First-principles data

rhombohedral Al2InN5Sc2 (R3m), neutral aluminum-on-indium antisite, 40-atom host supercell, chemical potentials taken from the elemental phases by DFT (PBEsol) => E_f -2.77 eV
CuAu-ordered In0.5Ga0.5Sb, neutral gallium-on-antimony antisite, 32-atom host supercell, chemical potentials taken from the elemental phases by DFT (PBE) => E_f 1.12 eV